Relaxed structures from a DFT study of these cases:
- an N vacancy with added 2 H near the interface of Si3N4 on the polar faces of GaN
- an N vacancy near the interface of Si3N4 on the polar faces of GaN

They can include metastable forms and reference structures, such as a clean host or a free molecule. Learned potentials proposed many of the starting structures, and made any amorphous part.

A periodic cell (Ga75H23N145Si50, charge +1), relaxed in r2SCAN:
293
Lattice="11.4786 0 0 -0.4415 11.4701 0 -0.2932 -0.2245 23.9293" pbc="T T T"
H 7.19 10.317 0.045
N 10.18 1.222 0.473
N 0.047 6.608 0.554
N 9.196 4.386 0.698
N 1.7 0.426 0.84
N 7.011 1.957 0.799
N 3.868 2.703 0.832
N 0.785 3.548 0.845
N 6.143 4.974 0.763
N 2.177 8.85 0.83
N 10.55 9.625 0.784
N 4.32 11.089 0.792
N 3.07 5.77 0.86
N 8.314 7.346 0.929
N 5.275 8.075 0.893
N 7.422 10.4 1.024
Ga 8.752 2.491 1.266
Ga 10.144 7.829 1.346
Ga 9.241 10.96 1.32
Ga 0.42 1.669 1.376
Ga 5.711 3.166 1.411
Ga 10.967 4.859 1.422
Ga 4.762 6.259 1.41
Ga 1.796 7.021 1.365
Ga 0.85 10.177 1.382
Ga 6.541 0.275 1.472
Ga 3.384 0.898 1.455
Ga 2.605 4.077 1.457
Ga 7.858 5.554 1.458
Ga 3.925 9.332 1.492
Ga 7.009 8.606 1.561
N 0.358 1.742 3.344
N 8.797 2.507 3.276
N 10.97 4.832 3.34
N 1.693 7.09 3.347
N 10.107 7.847 3.309
N 9.22 10.938 3.297
N 6.534 0.202 3.416
N 3.475 0.952 3.405
N 5.658 3.264 3.369
N 2.575 4.004 3.402
N 7.877 5.552 3.377
N 4.817 6.321 3.379
N 3.909 9.367 3.41
N 0.814 10.125 3.358
N 7.003 8.614 3.464
Ga 1.682 0.451 3.982
Ga 10.09 1.237 3.987
Ga 7.014 2.003 3.961
Ga 3.903 2.739 4.022
Ga 0.805 3.514 3.989
Ga 9.211 4.273 3.979
Ga 6.104 5.037 4.013
Ga 3.026 5.812 3.972
Ga -0.052 6.604 4.011
Ga 8.352 7.336 4.013
Ga 2.12 8.863 4.011
Ga 10.529 9.647 3.967
Ga 7.458 10.427 4.004
Ga 5.23 8.086 4.051
Ga 4.341 11.159 4.053
N 6.998 2.001 5.928
N 0.795 3.528 5.944
N 9.202 4.291 5.93
N 3.013 5.822 5.937
N 10.514 9.657 5.928
N 1.675 0.468 5.956
N 10.08 1.235 5.95
N 3.892 2.757 5.977
N 6.107 5.049 5.955
N -0.079 6.595 5.959
N 8.332 7.354 5.955
N 5.219 8.106 5.985
N 2.118 8.884 5.961
N 7.447 10.423 5.956
N 4.332 11.169 5.999
Ga 6.554 0.221 6.578
Ga 3.433 0.978 6.601
Ga 0.364 1.75 6.6
Ga 8.754 2.51 6.573
Ga 5.668 3.264 6.574
Ga 2.56 4.046 6.576
Ga 10.964 4.804 6.584
Ga 7.873 5.568 6.563
Ga 4.773 6.313 6.589
Ga 1.698 7.096 6.584
Ga 10.088 7.889 6.594
Ga 6.994 8.634 6.569
Ga 3.882 9.374 6.595
Ga 0.793 10.157 6.597
Ga 9.206 10.924 6.601
N 6.537 0.215 8.543
N 8.738 2.526 8.524
N 5.656 3.27 8.528
N 2.548 4.057 8.535
N 10.962 4.813 8.539
N 7.858 5.59 8.505
N 4.769 6.311 8.539
N 1.69 7.108 8.529
N 10.08 7.925 8.546
N 6.977 8.645 8.516
N 3.87 9.364 8.538
N 3.423 0.987 8.573
N 0.361 1.761 8.574
N 0.786 10.16 8.569
N 9.197 10.934 8.566
Ga 3.877 2.801 9.141
Ga 9.177 4.323 9.131
Ga -0.086 6.623 9.129
Ga 8.311 7.376 9.128
Ga 5.219 8.098 9.134
Ga 4.313 11.146 9.111
Ga 1.651 0.458 9.216
Ga 10.06 1.261 9.175
Ga 6.979 2.004 9.158
Ga 0.808 3.547 9.222
Ga 6.107 5.051 9.156
Ga 2.996 5.833 9.188
Ga 2.103 8.879 9.201
Ga 7.428 10.412 9.171
Ga 10.518 9.694 9.273
N -0.11 6.664 11.048
N 8.307 7.406 11.049
N 10.035 1.296 11.111
N 6.966 1.987 11.127
N 3.865 2.81 11.103
N 9.153 4.364 11.062
N 6.103 5.026 11.118
N 2.988 5.845 11.137
N 5.225 8.077 11.077
N 7.406 10.419 11.146
N 4.264 11.105 11.068
N 1.655 0.446 11.221
N 0.801 3.571 11.222
N 2.101 8.864 11.161
N 10.517 9.77 11.308
Ga 3.438 0.994 11.524
Ga 10.916 4.899 11.65
Ga 6.464 0.184 11.655
Ga 8.737 2.593 11.713
Ga 5.645 3.251 11.719
Ga 7.838 5.656 11.736
Ga 4.77 6.297 11.739
Ga 10.05 7.927 11.749
Ga 6.971 8.617 11.724
Ga 3.887 9.291 11.713
Ga 0.315 1.762 11.827
Ga 1.626 7.073 11.786
Ga 9.109 11.052 11.833
Ga 2.571 4.101 11.895
Ga 0.876 10.12 12.003
H 3.73 1.311 13.204
H 0.191 1.569 13.361
N 6.065 0.1 13.519
N 8.821 2.974 13.588
N 10.715 5.216 13.577
N 6.942 8.358 13.636
N 8.016 5.817 13.659
N 4.994 6.167 13.66
N 1.336 7.127 13.697
N 9.945 7.847 13.652
N 3.985 8.722 13.699
N 9 0.096 13.817
N 5.465 3.064 13.787
N 2.951 4.317 13.766
H -0.091 4.55 13.995
N 1.463 9.826 13.951
Si 4.941 1.26 14.149
H 6.442 3.11 14.099
Si 9.073 4.604 14.108
H 4.141 9.66 14.087
Si 8.352 7.455 14.197
Si 5.436 7.709 14.245
Si 4.566 4.659 14.331
Si -0.272 6.845 14.263
H 0.428 2.685 14.446
Si 2.307 8.338 14.432
H 9.216 11 14.393
Si 6.954 11.239 14.535
Si 8.834 1.742 14.756
N 0.523 3.459 15.111
Si 2.142 3.966 15.22
Si 0.782 10.575 15.267
N 4.09 0.423 15.404
N 1.277 0.815 15.482
N 7.335 1.307 15.481
H 4.036 11.009 15.698
N 3.259 2.721 15.779
N 9.194 4.355 15.773
N 10.573 10.564 15.763
N 10.07 1.871 15.942
N 8.431 7.832 15.917
N -0.378 6.79 16.024
N 5.6 7.958 15.958
N 7.034 10.373 15.978
N 4.776 4.704 16.064
N 2.756 8.062 16.087
Si 2.748 1.2 16.195
Si 10.617 3.488 16.174
Si 11.228 0.742 16.339
H 9.054 5.146 16.389
N 2.006 5.262 16.403
Si 7.065 8.741 16.478
Si 6.798 0.365 16.858
Si 4.508 3.177 16.89
Si 9.809 7.582 16.927
N 1.294 10.039 16.916
Si 4.255 7.994 17.006
H 5.038 11.244 17.101
Si 3.529 5.302 17.19
Si 0.538 5.75 17.159
Si -0.362 10.168 17.367
N 5.756 2.128 17.598
H 6.56 2.77 17.622
N -0.372 4.196 17.618
Si 2.431 9.026 17.631
H 6.845 6.071 17.837
N 2.604 1.312 17.887
N 10.353 8.872 18.029
N -0.175 0.288 18.051
N 9.431 6.414 18.107
N 4.116 6.605 18.077
N 3.56 3.89 18.15
N 7.106 8.883 18.19
H 2.216 0.511 18.362
N 7.433 0.415 18.48
N 0.65 6.715 18.604
Si 7.959 5.977 18.798
H 8.772 2.062 18.874
Si 2.699 2.67 18.933
Si 7.557 10.372 19.037
Si 10.104 3.855 19.072
N 9.718 2.188 19.223
Si 6.061 1.213 19.257
N 8.372 4.399 19.327
Si 10.606 6.475 19.382
N 2.055 8.803 19.402
Si 10.425 0.656 19.519
Si 6.554 8.137 19.712
N 9.129 10.596 19.687
Si 4.305 6.262 19.81
Si 10.227 9.241 19.758
N 5.086 -0.113 19.928
N 1.339 2.984 19.97
Si 1.624 7.217 20
N 3.848 2.253 20.111
N 10.969 4.946 20.088
N 5.454 4.898 20.155
N 7.538 6.859 20.243
N 4.93 7.932 20.229
N 2.608 5.813 20.277
N 6.418 2.506 20.352
N 9.966 7.708 20.371
N 6.719 9.734 20.387
N 2.209 0.279 20.491
Si 7.14 4.061 20.458
Si 1.161 4.606 20.627
Si 1.765 10.026 20.644
Si 4.902 3.365 20.736
Si 3.85 0.69 20.78
Si 4.855 9.702 20.844
N 0.043 9.832 20.769
Si 1.2 1.558 21.078
N 11.07 0.898 21.209
H -0.33 10.659 21.253
Si 8.737 7.326 21.5
N 0.763 7.311 21.619
H 0.258 8.199 21.602
N 3.214 9.87 21.685
Si 7.33 10.051 21.986
N 8.416 0.251 22.19
N 7.385 4.297 22.186
N 0.808 4.785 22.332
N 4.539 3.627 22.397
N 9.577 5.975 22.377
N 8.255 8.687 22.371
N 5.584 10.115 22.447
N 4.148 0.922 22.456
Si 9.853 1.233 22.546
N 1.731 2.274 22.55
N 10.149 3.003 22.541
H 7.63 0.77 22.603
H 5.511 6.108 22.557
Si -0.132 6.191 22.671
Si 8.994 4.362 22.856
Si 5.801 4.713 22.947
Si 3.474 2.384 23.041
Si 4.106 10.819 22.981
Si 0.415 3.314 23.054
H 1.94 8.616 23.738
H 10.181 9.381 23.692
H 7.967 7.294 23.849
H 5.021 7.906 23.803

A periodic cell (Ga75H23N145Si50, charge +3), relaxed in r2SCAN:
293
Lattice="11.4786 0 0 -0.4415 11.4701 0 -0.2932 -0.2245 23.9293" pbc="T T T"
H 7.22 10.294 0.033
N 10.178 1.217 0.456
N 0.035 6.603 0.553
N 9.194 4.388 0.689
N 1.7 0.42 0.817
N 7.004 1.948 0.779
N 3.86 2.703 0.843
N 0.776 3.548 0.842
N 6.137 4.968 0.776
N 3.062 5.764 0.836
N 2.173 8.843 0.838
N 10.549 9.62 0.786
N 4.314 11.079 0.801
N 8.312 7.341 0.922
N 5.27 8.066 0.898
N 7.426 10.39 1.015
Ga 8.741 2.483 1.275
Ga 9.242 10.951 1.333
Ga 0.421 1.658 1.379
Ga 5.711 3.153 1.429
Ga 10.958 4.847 1.442
Ga 4.747 6.253 1.429
Ga 1.796 7.015 1.381
Ga 10.136 7.833 1.366
Ga 0.849 10.175 1.394
Ga 6.549 0.266 1.478
Ga 3.373 0.892 1.473
Ga 2.6 4.08 1.476
Ga 7.855 5.551 1.473
Ga 3.921 9.32 1.509
Ga 7.004 8.599 1.569
N 0.359 1.731 3.34
N 8.796 2.497 3.272
N 10.967 4.821 3.347
N 10.105 7.837 3.314
N 9.22 10.929 3.3
N 6.534 0.191 3.414
N 3.472 0.942 3.41
N 5.658 3.251 3.374
N 2.572 3.997 3.408
N 7.875 5.542 3.382
N 4.809 6.308 3.386
N 1.691 7.078 3.351
N 3.908 9.356 3.418
N 0.815 10.118 3.36
N 7.002 8.602 3.466
Ga 1.68 0.44 3.998
Ga 10.091 1.228 3.993
Ga 7.013 1.99 3.975
Ga 3.901 2.729 4.032
Ga 0.805 3.501 4.003
Ga 9.209 4.261 3.99
Ga 6.101 5.025 4.023
Ga 3.022 5.801 3.996
Ga -0.053 6.594 4.023
Ga 8.35 7.327 4.024
Ga 2.118 8.853 4.022
Ga 10.531 9.638 3.978
Ga 7.457 10.416 4.013
Ga 5.228 8.075 4.061
Ga 4.341 11.149 4.061
N 7 1.987 5.936
N 9.206 4.275 5.936
N 10.519 9.642 5.935
N 1.677 0.453 5.965
N 10.085 1.222 5.951
N 3.892 2.742 5.981
N 0.799 3.51 5.954
N 6.106 5.034 5.961
N 3.011 5.805 5.953
N -0.076 6.58 5.966
N 8.334 7.34 5.96
N 5.218 8.092 5.991
N 2.118 8.869 5.968
N 7.447 10.409 5.96
N 4.332 11.156 6.004
Ga 6.554 0.205 6.586
Ga 3.435 0.964 6.611
Ga 0.368 1.733 6.613
Ga 8.758 2.494 6.578
Ga 5.665 3.248 6.582
Ga 2.564 4.025 6.593
Ga 10.968 4.788 6.591
Ga 7.874 5.552 6.564
Ga 4.774 6.299 6.598
Ga 1.699 7.083 6.595
Ga 10.09 7.874 6.6
Ga 6.994 8.619 6.572
Ga 3.882 9.362 6.601
Ga 0.797 10.144 6.61
Ga 9.209 10.91 6.601
N 8.748 2.505 8.528
N 5.652 3.248 8.536
N 10.972 4.794 8.549
N 7.862 5.57 8.505
N 4.77 6.295 8.548
N 1.695 7.091 8.541
N 6.977 8.626 8.518
N 3.87 9.35 8.546
N 6.536 0.197 8.551
N 3.425 0.969 8.58
N 0.37 1.737 8.589
N 2.556 4.028 8.556
N 10.086 7.905 8.554
N 0.796 10.145 8.586
N 9.204 10.916 8.564
Ga 9.183 4.305 9.125
Ga 6.11 5.03 9.146
Ga -0.078 6.605 9.135
Ga 8.312 7.357 9.12
Ga 5.217 8.085 9.134
Ga 4.309 11.132 9.12
Ga 1.667 0.441 9.237
Ga 10.068 1.238 9.179
Ga 6.984 1.99 9.151
Ga 3.883 2.768 9.169
Ga 0.812 3.522 9.23
Ga 2.997 5.809 9.188
Ga 2.111 8.86 9.211
Ga 7.435 10.393 9.158
Ga 10.524 9.677 9.266
N 8.307 7.388 11.046
N 10.049 1.266 11.123
N 6.978 1.977 11.118
N 9.163 4.347 11.059
N 6.109 5.004 11.107
N 2.987 5.811 11.143
N -0.096 6.645 11.065
N 5.216 8.062 11.084
N 7.419 10.396 11.13
N 4.261 11.088 11.082
N 3.875 2.766 11.152
N 0.803 3.538 11.241
N 2.111 8.837 11.185
N 1.677 0.425 11.261
N 10.526 9.747 11.31
Ga 6.48 0.17 11.618
Ga 3.458 0.963 11.617
Ga 10.923 4.875 11.636
Ga 8.748 2.57 11.691
Ga 5.662 3.232 11.728
Ga 7.839 5.633 11.711
Ga 4.774 6.27 11.708
Ga 10.05 7.909 11.727
Ga 6.966 8.605 11.7
Ga 3.894 9.283 11.728
Ga 0.321 1.73 11.843
Ga 1.644 7.045 11.795
Ga 9.114 11.019 11.825
Ga 2.575 4.066 11.895
Ga 0.879 10.096 11.99
H 3.824 1.169 13.448
H 0.209 1.517 13.39
N 6.114 0.05 13.457
N 8.865 2.947 13.567
N 10.727 5.201 13.583
N 8.02 5.795 13.644
N 4.983 6.132 13.625
N 9.94 7.835 13.641
N 6.924 8.339 13.618
N 1.363 7.083 13.739
N 9.014 0.038 13.841
N 5.522 3.09 13.804
N 2.953 4.26 13.774
N 3.985 8.691 13.765
H -0.067 4.543 13.975
N 1.483 9.766 13.986
H 6.504 3.213 14.077
Si 9.078 4.578 14.079
Si -0.275 6.835 14.227
Si 8.333 7.439 14.154
Si 5.433 7.653 14.219
H 4.168 9.622 14.167
Si 5.164 1.246 14.265
Si 4.564 4.638 14.31
H 0.404 2.667 14.386
Si 2.324 8.31 14.449
H 9.277 10.989 14.419
Si 6.956 11.174 14.499
Si 8.852 1.694 14.713
N 0.535 3.378 15.118
Si 2.156 3.877 15.212
Si 0.786 10.468 15.305
N 7.307 1.325 15.375
N 1.546 0.651 15.584
N 10.556 10.68 15.665
N 4.707 0.52 15.82
N 3.294 2.678 15.806
N 9.179 4.33 15.754
N 10.111 1.836 15.897
N 5.571 7.827 15.935
N 8.366 7.871 15.869
N -0.403 6.812 16.009
N 6.731 10.379 15.966
Si 10.592 3.452 16.132
N 4.736 4.76 16.059
N 2.713 7.996 16.218
Si -0.088 0.815 16.273
Si 3.055 1.096 16.267
H 9.031 5.121 16.364
N 1.968 5.212 16.379
Si 6.96 8.747 16.434
Si 6.44 0.524 16.655
Si 4.516 3.242 16.869
Si 9.716 7.59 16.863
N 1.018 9.751 16.949
Si 4.268 7.964 16.997
Si 0.481 5.681 17.053
Si 3.477 5.311 17.179
Si -0.59 10.22 17.29
N 5.76 2.184 17.562
H 6.599 2.772 17.648
N 11.093 4.199 17.572
Si 1.638 8.355 17.571
H 6.87 6.042 17.825
H 4.394 9.206 17.793
N 2.7 1.256 17.933
N -0.173 0.336 18.002
N 10.128 8.917 17.957
N 9.445 6.422 18.075
N 4.005 6.633 18.107
N 3.554 3.907 18.155
N 7.061 8.85 18.154
N 7.109 0.313 18.289
H 2.259 0.464 18.378
N 0.745 6.949 18.435
Si 7.971 6.002 18.804
Si 2.728 2.65 18.925
Si 7.432 10.392 18.915
Si 10.123 3.921 19.035
Si 5.966 1.236 19.243
N 9.718 2.256 19.181
H 8.715 2.221 19.322
Si 10.628 6.597 19.308
N 8.422 4.457 19.384
N 2.223 8.723 19.405
H 3.257 8.665 19.435
Si 10.403 0.707 19.453
N 9.026 10.687 19.575
Si 6.534 8.156 19.689
Si 10.102 9.301 19.677
Si 4.332 6.233 19.808
N 5.034 -0.114 19.948
N -0.37 5.085 19.937
N 1.353 2.978 19.955
N 3.905 2.248 20.09
N 5.467 4.898 20.141
N 7.531 6.895 20.228
Si 1.659 7.164 20.178
N 4.9 7.935 20.212
N 6.454 2.514 20.322
N 2.611 5.777 20.315
N 9.967 7.762 20.335
N 6.685 9.764 20.346
N 2.197 0.307 20.521
Si 7.158 4.081 20.473
N 0.043 9.855 20.546
Si 1.18 4.583 20.632
Si 1.754 10.081 20.647
Si 3.835 0.709 20.814
Si 4.93 3.365 20.753
Si 4.875 9.755 20.859
H -0.314 10.707 21.034
Si 1.167 1.572 21.082
N 11.047 0.878 21.171
Si 8.737 7.35 21.48
H 0.224 8.229 21.593
N 0.743 7.352 21.654
N 3.19 9.858 21.666
Si 7.327 10.089 21.952
N 8.393 0.281 22.164
N 7.375 4.308 22.19
N 0.769 4.79 22.307
N 9.575 5.981 22.33
N 8.274 8.737 22.31
N 4.54 3.624 22.396
N 5.576 10.136 22.438
N 4.133 0.924 22.475
N 1.719 2.292 22.538
N 10.144 3.007 22.508
H 7.618 0.787 22.616
Si 9.84 1.229 22.551
H 5.496 6.1 22.556
Si -0.165 6.184 22.705
Si 8.986 4.362 22.86
Si 5.794 4.714 22.976
Si 4.097 10.824 23.008
Si 3.463 2.39 23.064
Si 0.401 3.319 23.063
H 1.942 8.614 23.748
H 10.178 9.382 23.696
H 7.959 7.263 23.842
H 5.01 7.888 23.808

A periodic cell (Ga75H23N145Si50, charge +3), relaxed in r2SCAN:
293
Lattice="11.4786 0 0 -0.4415 11.4701 0 -0.2932 -0.2245 23.9293" pbc="T T T"
H 7.254 10.273 0.037
N 10.178 1.213 0.443
N 0.051 6.604 0.522
N 9.196 4.391 0.7
N 1.708 0.418 0.829
N 7.005 1.946 0.773
N 0.778 3.552 0.837
N 6.128 4.958 0.778
N 3.069 5.764 0.83
N 2.184 8.846 0.841
N 10.56 9.62 0.778
N 4.321 11.071 0.841
N 3.849 2.697 0.861
N 8.314 7.339 0.924
N 5.278 8.063 0.91
N 7.437 10.389 1.02
Ga 8.745 2.482 1.275
Ga 10.146 7.829 1.348
Ga 9.254 10.952 1.332
Ga 0.423 1.657 1.376
Ga 5.709 3.144 1.438
Ga 10.967 4.856 1.435
Ga 4.749 6.254 1.438
Ga 1.802 7.017 1.369
Ga 0.859 10.173 1.402
Ga 6.562 0.264 1.486
Ga 3.374 0.886 1.502
Ga 2.599 4.087 1.482
Ga 7.852 5.551 1.474
Ga 3.928 9.309 1.534
Ga 7.012 8.6 1.578
N 0.371 1.738 3.338
N 8.806 2.501 3.269
N 10.98 4.83 3.34
N 1.705 7.087 3.342
N 10.12 7.843 3.3
N 9.236 10.936 3.296
N 6.55 0.198 3.418
N 3.483 0.947 3.428
N 5.668 3.254 3.377
N 2.583 4.005 3.411
N 7.883 5.547 3.381
N 4.821 6.314 3.39
N 3.922 9.36 3.436
N 0.829 10.124 3.365
N 7.016 8.61 3.472
Ga 1.69 0.448 4.009
Ga 10.105 1.235 3.994
Ga 7.027 1.996 3.981
Ga 3.911 2.736 4.041
Ga 0.815 3.509 4.003
Ga 9.222 4.267 3.985
Ga 6.112 5.03 4.026
Ga 3.031 5.809 3.997
Ga -0.04 6.603 4.016
Ga 8.367 7.334 4.019
Ga 2.129 8.859 4.029
Ga 10.544 9.644 3.976
Ga 7.475 10.424 4.016
Ga 5.244 8.08 4.071
Ga 4.357 11.157 4.072
N 7.02 2 5.938
N 9.227 4.285 5.927
N 3.029 5.818 5.95
N 10.539 9.657 5.93
N 1.698 0.468 5.974
N 10.105 1.234 5.95
N 3.91 2.754 5.986
N 0.818 3.523 5.951
N 6.125 5.045 5.961
N -0.056 6.594 5.957
N 8.358 7.354 5.952
N 5.24 8.107 5.997
N 2.138 8.885 5.971
N 7.47 10.426 5.959
N 4.354 11.174 6.011
Ga 6.577 0.219 6.594
Ga 3.457 0.979 6.626
Ga 0.387 1.748 6.617
Ga 8.78 2.506 6.581
Ga 5.684 3.258 6.586
Ga 2.582 4.038 6.592
Ga 10.989 4.803 6.587
Ga 7.898 5.565 6.553
Ga 4.792 6.312 6.594
Ga 1.717 7.098 6.59
Ga 10.115 7.89 6.596
Ga 7.021 8.636 6.569
Ga 3.903 9.381 6.604
Ga 0.815 10.158 6.615
Ga 9.233 10.923 6.606
N 8.774 2.52 8.53
N 5.675 3.263 8.538
N 11 4.815 8.54
N 7.895 5.589 8.487
N 4.793 6.315 8.54
N 1.72 7.113 8.53
N 10.12 7.929 8.544
N 7.015 8.652 8.511
N 3.898 9.382 8.546
N 6.567 0.218 8.555
N 3.456 0.992 8.601
N 0.397 1.758 8.589
N 2.579 4.046 8.551
N 0.823 10.166 8.588
N 9.235 10.935 8.566
Ga 9.213 4.323 9.117
Ga 6.144 5.051 9.121
Ga -0.05 6.626 9.131
Ga 8.349 7.375 9.104
Ga 5.251 8.113 9.109
Ga 4.349 11.156 9.141
Ga 1.69 0.462 9.243
Ga 10.098 1.254 9.187
Ga 7.011 2.008 9.162
Ga 3.904 2.799 9.183
Ga 0.837 3.543 9.231
Ga 3.014 5.828 9.177
Ga 2.14 8.879 9.206
Ga 7.468 10.421 9.169
Ga 10.554 9.699 9.278
N 9.196 4.365 11.044
N 8.358 7.404 11.021
N 5.265 8.102 11.044
N 10.089 1.282 11.128
N 7.005 2.007 11.128
N 6.149 5.034 11.07
N 3.003 5.835 11.127
N -0.061 6.669 11.056
N 7.458 10.434 11.14
N 4.314 11.126 11.113
N 3.893 2.814 11.183
N 0.83 3.567 11.232
N 2.155 8.86 11.168
N 1.708 0.453 11.265
N 10.57 9.773 11.324
Ga 3.486 0.996 11.591
Ga 10.951 4.901 11.629
Ga 4.803 6.307 11.618
Ga 6.531 0.202 11.68
Ga 8.788 2.587 11.684
Ga 5.697 3.283 11.714
Ga 7.877 5.655 11.692
Ga 10.09 7.933 11.727
Ga 7.025 8.628 11.664
Ga 3.937 9.307 11.719
Ga 1.672 7.078 11.795
Ga 0.354 1.765 11.86
Ga 2.573 4.116 11.931
Ga 9.152 11.045 11.863
Ga 0.939 10.117 11.999
H 0.276 1.621 13.411
N 6.196 0.182 13.535
H 3.84 1.253 13.481
N 8.948 2.944 13.547
N 5.004 6.182 13.509
N 10.772 5.216 13.569
N 8.061 5.777 13.62
N 9.981 7.84 13.634
N 7.013 8.315 13.555
N 1.394 7.129 13.742
N 4.085 8.724 13.694
N 5.523 3.196 13.813
N 2.895 4.399 13.838
N 9.059 0.073 13.873
H -0.02 4.567 13.971
N 1.665 9.819 13.953
H 6.499 3.356 14.092
Si 9.131 4.572 14.06
Si 8.388 7.414 14.139
Si 5.52 7.678 14.1
H 4.258 9.638 14.133
Si 5.187 1.372 14.228
Si -0.24 6.849 14.238
Si 4.53 4.752 14.255
Si 2.429 8.309 14.45
H 9.306 10.991 14.425
H 0.548 2.812 14.468
Si 6.998 11.253 14.647
Si 8.977 1.712 14.713
N 0.592 3.523 15.208
Si 1.015 10.574 15.268
Si 2.175 4.102 15.369
N 1.678 0.793 15.527
N 7.482 1.375 15.488
N 9.187 4.298 15.729
N 10.788 10.664 15.653
N 5.663 7.681 15.828
N 4.814 0.835 15.857
N 10.246 1.835 15.882
N 3.337 2.95 15.924
N 8.404 7.789 15.876
N 6.901 10.258 15.931
N 4.647 5.151 15.974
N -0.445 6.779 15.994
N 2.952 7.868 16.137
Si 10.62 3.469 16.157
Si 0.027 0.798 16.272
Si 3.137 1.327 16.258
H 9.011 5.089 16.333
Si 6.983 8.666 16.285
Si 4.368 6.825 16.492
Si 6.354 1.201 16.736
N 1.879 5.257 16.741
Si 4.503 3.699 16.903
Si 9.752 7.58 16.872
N 1.339 9.831 16.862
Si 0.323 5.766 17.172
Si -0.304 10.145 17.259
N 5.871 2.758 17.379
Si 2.599 8.935 17.535
N 10.976 4.208 17.625
H 6.627 3.309 17.783
H 6.757 6.032 17.801
H 3.867 9.682 17.753
N 2.774 1.219 17.913
N 10.248 8.918 17.898
H 5.747 9.23 17.942
N -0.035 0.284 18
N 9.345 6.429 18.086
N 6.724 8.908 18.095
H 2.213 0.428 18.194
Si 2.798 5.355 18.181
N 4.066 6.542 18.185
N 6.889 0.497 18.3
N 3.556 3.883 18.339
N 0.473 6.763 18.597
Si 7.878 5.963 18.753
Si 7.327 10.543 18.843
H 8.64 2.028 18.909
Si 2.793 2.515 18.975
Si 9.974 3.832 19.005
N 9.632 2.156 19.087
N 8.281 4.391 19.304
Si 10.414 0.662 19.373
Si 10.48 6.461 19.402
N 2.134 8.737 19.352
N 8.967 10.684 19.421
Si 5.808 1.181 19.516
Si 10.086 9.273 19.598
Si 6.535 8.188 19.792
N 2.42 5.713 19.937
Si 4.497 6.299 19.851
Si 1.493 7.24 19.923
N 4.083 2.044 20.036
N 1.425 2.909 19.982
N 10.857 4.888 20.058
N 4.553 11.21 20.058
N 5.472 4.871 20.207
N 7.496 6.878 20.186
N 9.881 7.758 20.328
N 4.936 7.922 20.348
N 6.701 9.815 20.305
N 6.448 2.486 20.437
N 2.149 0.248 20.5
Si 7.147 4.041 20.52
Si 1.004 4.5 20.583
N -0.04 9.841 20.552
Si 1.702 9.979 20.555
Si 4.912 3.328 20.787
Si 3.764 0.533 20.905
Si 4.749 9.652 20.929
N 10.989 0.884 21.128
Si 1.131 1.504 21.086
H -0.392 10.649 21.087
N 0.73 7.29 21.548
Si 8.701 7.351 21.494
H 0.226 8.181 21.542
N 3.113 9.854 21.719
Si 7.27 10.097 21.943
N 8.356 0.275 22.174
N 7.363 4.323 22.218
N 0.783 4.767 22.279
N 9.557 5.994 22.345
N 8.159 8.708 22.308
N 4.465 3.608 22.399
N 4.088 0.892 22.525
Si 9.812 1.229 22.53
N 1.677 2.235 22.549
N 10.126 3.006 22.518
N 5.532 10.083 22.453
H 5.437 6.081 22.567
H 7.598 0.775 22.665
Si -0.15 6.183 22.663
Si 8.982 4.37 22.878
Si 5.758 4.701 22.985
Si 3.411 2.357 23.093
Si 0.388 3.304 23.059
Si 4.065 10.789 23.057
H 10.22 9.398 23.687
H 7.947 7.27 23.846
H 5.018 7.898 23.821
H 1.96 8.633 23.75
